PtPd5 (P-6m2); PBEsol (remark: without LO-TO splitting); maximum zone-center phonon frequency (no LO-TO splitting) 222 cm-1
BaAgAuSiSe4 (C2); PET-OMat-S (machine-learned potential); Hill-averaged shear modulus GH 10.05 GPa; VRH Young's modulus 26.97 GPa; frequency of the highest optical mode at Γ in the computed cell 398.7 cm-1; E_mix (ref. BaAu2SiSe4 and BaAg2SiSe4, both I222) 0.820 meV per atom; Hill-averaged Poisson ratio 0.342; longitudinal wave velocity of the polycrystalline aggregate 2.675 km/s
chalcopyrite BeGeN2, +2.4% biaxial strain in the (001) plane, other dimensions held; PBEsol; strain energy per atom 13.88 meV per atom; half-trace of the in-plane stress tensor (compression negative) 9.969 GPa
TlPF6 (R-3m); r2SCAN0; calculated band-gap energy 8.35 eV
KY2BiO6 (R3), at 8 GPa; GW (G₀W₀@HSE06); calculated smallest valence-to-conduction band gap at the same k-point 4.383 eV
CS2 (R-3c), at 8 GPa; r2SCAN+D3(BJ); atomic volume 17.9 Å³ per atom
Ti4Ni4In2BiSb (I-4); HSE06; formation energy per atom -0.47 eV per atom
L12 TaRh3 (Pm-3m); RPA@r2SCAN; formation energy per atom -0.62 eV per atom
W4Nb3 (R-3m); PET-OMAD-S (machine-learned potential); frequency of the lowest Γ-point optical mode (negative values denote imaginary frequencies) 120.3 cm-1
CoCu2In2 (P3m1), at 8 GPa; PBEsol; relative change in volume ΔV/V0 -5.903 %
Cd6Se5Te (P3m1); r2SCAN; frequency of the lowest Γ-point optical mode (negative values denote imaginary frequencies) 19.89 cm-1; orientation-averaged phonon thermal conductivity at 300 K 4.681 W/(m·K); κ_lat ⊥ c at 300 K 4.939 W/(m·K); lattice thermal conductivity (κxx + κyy + κzz)/3 at 300 K with one isotope per element 4.760 W/(m·K)
Mo4Al3Pt (Fmm2); PBEsol+DMFT; maximum long-time d-shell magnetic moment in the paramagnetic phase 0.121 Bohr magnetons; largest instantaneous d-shell moment m_inst 1.747 Bohr magnetons; quasiparticle mass enhancement factor m*/mb 1.099
As2O3 (P31c), at 7.5 GPa; r2SCAN; relative change in volume ΔV/V0 -19.82 %
ZnCdAl2Cl8 (P1); rVV10; bulk modulus B 12 GPa
beta-TeO3, -3% biaxial strain in the (11-20) plane; r2SCAN (remark: without LO-TO splitting); maximum zone-center phonon frequency (no LO-TO splitting) 883 cm-1
VAl (Cmcm); PBEsol; density of electronic states g(E) within roughly 0.2 eV on either side of the Fermi level 0.665 states/eV per atom; average vF 2.868 10⁵ m/s; intraband plasma frequency ωp (isotropic average) 3.504 eV; product of resistivity and electron mean free path, averaged over directions 14.86 10⁻¹⁶ Ω m²
Li2TlAsBr6 (R-3); r2SCAN+SOC; orientationally averaged effective hole mass (harmonic average) 0.585 m_0
CdSn2Se2Te (P3m1), -1.5% biaxial strain in the (0001) plane; HISS+SOC; density of electronic states g(E) within roughly 0.2 eV on either side of the Fermi level 0.018 states/eV per atom; strain energy per atom 3.275 meV per atom; half-trace of the in-plane stress tensor (compression negative) -1.224 GPa
Al4NP3 (P-4m2); SG4 (remark: doubtful); me* 0.23 m_0
TaAl (P63/mmc); r2SCAN; density of electronic states g(E) within roughly 0.2 eV on either side of the Fermi level 0.427 states/eV per atom; average vF 6.305 10⁵ m/s; intraband plasma frequency ωp (isotropic average) 5.470 eV; Drude plasma frequency for light polarized in the basal plane 6.221 eV; Drude ħω_p (c-axis component) 3.516 eV; product of resistivity and electron mean free path, averaged over directions 11.57 10⁻¹⁶ Ω m²
CuZn2Ga (P4/mmm); HSE06; formation energy per atom -0.03 eV per atom
GaAlNP (Cc); PET-OMat-S (machine-learned potential); Debye temperature (elastic) 561.9 K
LaPdHgGa2 (I-4m2); PBEsol (remark: without LO-TO splitting); maximum zone-center phonon frequency (no LO-TO splitting) 227 cm-1
WSeTe (C2/m), -3% biaxial strain in the (100) plane; HSE06+D3(BJ); calculated band-gap energy 0.00 eV
PtRh3 (Cmmm); LDA; frequency of the lowest Γ-point optical mode (negative values denote imaginary frequencies) 123.2 cm-1
Pb2Ge3Si3 (Amm2); SCAN; atomic volume 25.8 Å³ per atom
Ba2AuP (R-3m); PBEsol; transverse sound velocity vt of the polycrystalline aggregate 1.579 km/s; Debye temperature (elastic) 160.3 K
LaCuRhGe2 (I-4m2); HSE06 (remark: doubtful: it includes the strain energy of another functional's geometry); formation energy per atom -0.78 eV per atom
Zr3Sn2S5Se5 (P3m1); r2SCAN+rVV10; atomic volume 24.4 Å³ per atom
HfZrSe2Te2 (Pm); HSE06+D3(BJ); atomic volume 25.9 Å³ per atom
Ga4Al3PAs6 (R3m); PBEsol; orientationally averaged effective hole mass (harmonic average) 0.154 m_0
TaNb2Si2C5 (P3m1); PBEsol; density of electronic states g(E) within roughly 0.2 eV on either side of the Fermi level 0.336 states/eV per atom; Hill-averaged shear modulus GH 83.16 GPa; VRH Young's modulus 220.4 GPa; elastic constant C11 356.7 GPa; elastic constant C12 115.7 GPa; elastic constant C13 135.4 GPa